amorphous phase of In-Ga-Zn-O with 1:1:4 cation stoichiometry, O atom (bonded to 1 In, 1 Ga and 2 Zn at 1.84 to 2.24 Å), undefected host, quenched structure no. 1; LAK on r²SCAN geometries (remark: such values missed their lab check; a learned potential made the glass); nuclear quadrupole coupling constant C_Q of ¹⁷O: -1.72 MHz
amorphous Ga-Zn-O with Ga:Zn = 1:5, O atom (bonded to 4 Zn at 1.94 to 2.03 Å), undefected host, quenched structure no. 1; HSE06 on r²SCAN geometries (remark: such values missed their lab check; a learned potential made the glass); nuclear quadrupole coupling constant C_Q of ¹⁷O: -2.15 MHz
amorphous phase of In-Ga-Zn-O with 2:2:1 cation stoichiometry, O atom (bonded to 3 In and 1 Ga at 1.84 to 2.27 Å), undefected host, quenched structure no. 8; r²SCAN with semicore states (remark: such values missed their lab check; a learned potential made the glass); nuclear quadrupole coupling constant C_Q of ¹⁷O: -2.65 MHz
non-crystalline InGaZnO₄, O atom (bonded to 2 In, 1 Ga and 1 Zn; 2.77 Å from the defect) at an O vacancy holding one H (charge +1; as H on metal; the missing O was bonded to 3 In; nearest metals In at 2.0 Å, In at 2.1 Å, In at 2.3 Å, Zn at 3.1 Å and In at 3.1 Å); HSE06 on r²SCAN geometries (remark: such values missed their lab check; a learned potential made the glass); nuclear quadrupole coupling constant C_Q of ¹⁷O: -2.30 MHz
amorphous phase of In-Ga-Zn-O with 1:1:2 cation stoichiometry, O atom (bonded to 2 In, 1 Ga and 1 Zn; 3.18 Å from the defect) at an O vacancy holding two H (charge 0; as two H on metals; the missing O was bonded to 2 In and 2 Zn; nearest metals Zn at 2.1 Å, Zn at 2.2 Å, In at 2.2 Å, In at 2.5 Å and Zn at 3.5 Å); HSE06 on r²SCAN geometries (remark: such values missed their lab check; a learned potential made the glass); nuclear quadrupole coupling constant C_Q of ¹⁷O: -1.77 MHz
non-crystalline Ga₂O₃, O atom (bonded to 3 Ga at 1.85 to 1.93 Å), undefected host, quenched structure no. 4; LAK on r²SCAN geometries (remark: such values missed their lab check; a learned potential made the glass); nuclear quadrupole coupling constant C_Q of ¹⁷O: 4.08 MHz
amorphous phase of In-Ga-Zn-O with 1:3:2 cation stoichiometry, O atom (bonded to 2 In and 1 Zn at 1.96 to 2.12 Å), undefected host, quenched structure no. 7; LAK on r²SCAN geometries (remark: such values missed their lab check; a learned potential made the glass); nuclear quadrupole coupling constant C_Q of ¹⁷O: 5.74 MHz
amorphous In-Zn-O with In:Zn = 1:1, O atom (bonded to 1 In and 3 Zn; 3.35 Å from the defect) at an O vacancy (charge 0; the missing O was bonded to 2 In and 3 Zn; nearest metals Zn at 1.7 Å, In at 2.0 Å, Zn at 2.2 Å, Zn at 2.6 Å and In at 2.6 Å); r2SCAN meta-GGA (remark: such values missed their lab check; a learned potential made the glass); nuclear quadrupole coupling constant C_Q of ¹⁷O: -2.61 MHz; EFG asymmetry parameter η: 0.68
amorphous In-Ga-Zn oxide (In:Ga:Zn = 4:2:3), O atom (neighbours Ga at 1.93 Å (which has 4 O), Zn at 1.94 Å (3 O), Zn at 2.00 Å (4 O), Zn at 2.16 Å (4 O); 2.61 Å from the defect) at an O vacancy (charge +2; the missing O was bonded to 2 In and 2 Zn; nearest metals Zn at 2.3 Å, In at 2.5 Å, Zn at 2.6 Å, In at 3.1 Å and In at 3.3 Å); HSE06 on r²SCAN geometries (remark: such values missed their lab check; a learned potential made the glass); nuclear quadrupole coupling constant C_Q of ¹⁷O: 2.06 MHz; EFG asymmetry parameter η: 0.54
amorphous In-Ga-O with In:Ga = 1:5, O atom (bonded to 2 In and 2 Ga; 2.84 Å from the defect) at interstitial H (charge +1; as a hydroxyl; nearest metals Ga at 2.3 Å, Ga at 2.4 Å, Ga at 2.5 Å, In at 3.1 Å and In at 3.2 Å); r2SCAN meta-GGA (remark: such values missed their lab check; a learned potential made the glass); nuclear quadrupole coupling constant C_Q of ¹⁷O: 2.13 MHz; EFG asymmetry parameter η: 0.74
amorphous phase of In-Ga-Zn-O with 3:1:2 cation stoichiometry, O atom (bonded to 2 In and 2 Zn at 1.94 to 2.18 Å), undefected host, quenched structure no. 1; LAK on r²SCAN geometries (remark: such values missed their lab check; a learned potential made the glass); nuclear quadrupole coupling constant C_Q of ¹⁷O: 2.04 MHz
amorphous In-Ga-Zn oxide (In:Ga:Zn = 4:1:1), O atom (bonded to 4 In; 3.97 Å from the defect) at interstitial H (charge -1; as H on metal; nearest metals In at 1.9 Å, In at 2.0 Å, Ga at 2.8 Å, In at 3.0 Å and In at 3.1 Å); LAK on r²SCAN geometries (remark: such values missed their lab check; a learned potential made the glass; usually not the lowest form at this charge); nuclear quadrupole coupling constant C_Q of ¹⁷O: -1.57 MHz
amorphous In-Ga oxide (In:Ga = 1:2), O atom (bonded to 1 In and 2 Ga; 3.73 Å from the defect) at an O vacancy (charge 0; the missing O was bonded to 2 In and 2 Ga; nearest metals Ga at 1.8 Å, In at 1.8 Å, Ga at 2.2 Å, In at 2.8 Å and Ga at 3.5 Å); HSE06 on r²SCAN geometries (remark: such values missed their lab check; a learned potential made the glass; includes a lasting rearrangement of the glass); nuclear quadrupole coupling constant C_Q of ¹⁷O: 5.84 MHz
amorphous phase of In-Ga-Zn-O with 2:1:1 cation stoichiometry, O atom (bonded to 2 Ga and 1 Zn; to 1 In, 1 Ga and 1 Zn without the defect; 1.89 Å from the defect) at an O vacancy holding one H (charge -1; as H on metal; the missing O was bonded to 2 Ga and 1 Zn; nearest metals Ga at 1.7 Å, Ga at 1.9 Å, Zn at 2.4 Å, Ga at 2.6 Å and Ga at 3.7 Å); LAK on r²SCAN geometries (remark: such values missed their lab check; a learned potential made the glass; the structure isn't a minimum in HSE06; metals trap two of the electrons, and in HSE06 such forms are almost never as stable as charge +1); nuclear quadrupole coupling constant C_Q of ¹⁷O: -3.23 MHz
amorphous In-Ga-O with In:Ga = 1:1, O atom (bonded to 2 In and 1 Ga at 1.88 to 2.12 Å), undefected host, quenched structure no. 1; r2SCAN meta-GGA (remark: such values missed their lab check; a learned potential made the glass); nuclear quadrupole coupling constant C_Q of ¹⁷O: 5.92 MHz; EFG asymmetry parameter η: 0.39
non-crystalline In₂O₃, O atom (bonded to 4 In; 2.56 Å from the defect) at an O vacancy (charge +2; the missing O was bonded to 4 In; nearest metals In at 2.3 Å, In at 2.5 Å, In at 2.5 Å, In at 2.6 Å and In at 3.1 Å); r2SCAN meta-GGA (remark: such values missed their lab check; a learned potential made the glass); nuclear quadrupole coupling constant C_Q of ¹⁷O: 1.87 MHz; EFG asymmetry parameter η: 0.80
amorphous In-Zn-O with In:Zn = 1:3, O atom (bonded to 1 In and 3 Zn; 3.49 Å from the defect) at an O vacancy (charge +2; the missing O was bonded to 1 In and 3 Zn; nearest metals Zn at 2.1 Å, In at 2.2 Å, Zn at 2.3 Å, Zn at 2.4 Å and In at 3.4 Å); HSE06 on r²SCAN geometries (remark: such values missed their lab check; a learned potential made the glass; includes a lasting rearrangement of the glass); nuclear quadrupole coupling constant C_Q of ¹⁷O: 2.72 MHz
amorphous In-Ga-O with In:Ga = 2:1, O atom (bonded to 2 In and 1 Ga at 1.86 to 2.14 Å) (the lower in coupling of 2 such), undefected host, quenched structure no. 2; HSE06 on r²SCAN geometries (remark: such values missed their lab check; a learned potential made the glass); nuclear quadrupole coupling constant C_Q of ¹⁷O: 3.14 MHz
amorphous Ga-Zn-O with Ga:Zn = 1:2, O atom (of a hydroxyl; neighbours Ga at 1.89 Å (which has 4 O), Ga at 2.05 Å (5 O); H at 1.008 Å; 1.01 Å from the defect) at interstitial H (charge -1; as a hydroxyl; nearest metals Ga at 2.3 Å, Ga at 2.5 Å, Ga at 2.6 Å, Zn at 3.1 Å and Zn at 3.1 Å); LAK on r²SCAN geometries (remark: such values missed their lab check; a learned potential made the glass; metals trap two of the electrons, and in HSE06 such forms are almost never as stable as charge +1); nuclear quadrupole coupling constant C_Q of ¹⁷O: 5.42 MHz; EFG asymmetry parameter η: 0.42
amorphous Ga-Zn-O with Ga:Zn = 1:1, O atom (bonded to 2 Ga and 1 Zn at 1.88 to 1.96 Å), undefected host, quenched structure no. 1; r²SCAN with semicore states (remark: such values missed their lab check; a learned potential made the glass); nuclear quadrupole coupling constant C_Q of ¹⁷O: 4.24 MHz
amorphous In-Zn-O with In:Zn = 2:1, O atom (bonded to 1 In and 3 Zn; 3.34 Å from the defect) at an O vacancy holding one H (charge -1; as H on metal; the missing O was bonded to 3 In and 1 Zn; nearest metals Zn at 1.8 Å, In at 1.8 Å, In at 2.2 Å, Zn at 2.9 Å and In at 3.2 Å); r2SCAN meta-GGA (remark: such values missed their lab check; a learned potential made the glass; it may ionize in a larger cell; metals trap two of the electrons, and in HSE06 such forms are almost never as stable as charge +1); nuclear quadrupole coupling constant C_Q of ¹⁷O: 1.42 MHz; EFG asymmetry parameter η: 0.20
amorphous phase of In-Ga-Zn-O with 1:2:1 cation stoichiometry, O atom (neighbours Ga at 1.82 Å (which has 4 O), Ga at 2.02 Å (4 O), In at 2.12 Å (5 O); 2.57 Å from the defect) at interstitial H (charge -1; as H on metal; nearest metals Ga at 1.6 Å, Ga at 2.4 Å, Ga at 2.7 Å, Ga at 2.8 Å and Zn at 3.4 Å); r2SCAN meta-GGA (remark: such values missed their lab check; a learned potential made the glass; usually not the lowest form at this charge); nuclear quadrupole coupling constant C_Q of ¹⁷O: 4.20 MHz; EFG asymmetry parameter η: 0.35
amorphous In-Zn-O with In:Zn = 1:2, O atom (bonded to 1 In and 2 Zn; to 1 In and 3 Zn without the defect; 1.70 Å from the defect) at an O vacancy holding two H (charge +2; as one H on metal and a hydroxyl; the missing O was bonded to 2 In and 2 Zn; nearest metals Zn at 1.9 Å, In at 2.0 Å, In at 2.3 Å, Zn at 3.0 Å and Zn at 3.5 Å); LAK on r²SCAN geometries (remark: such values missed their lab check; a learned potential made the glass); nuclear quadrupole coupling constant C_Q of ¹⁷O: 4.29 MHz
amorphous In-Ga-Zn oxide (In:Ga:Zn = 2:1:2), O atom (bonded to 2 In, 1 Ga and 1 Zn; 3.52 Å from the defect) at interstitial H (charge +1; as a hydroxyl; nearest metals In at 2.5 Å, Ga at 2.7 Å, In at 2.7 Å, In at 2.9 Å and Ga at 2.9 Å); r2SCAN meta-GGA (remark: such values missed their lab check; a learned potential made the glass); nuclear quadrupole coupling constant C_Q of ¹⁷O: -1.97 MHz; EFG asymmetry parameter η: 0.79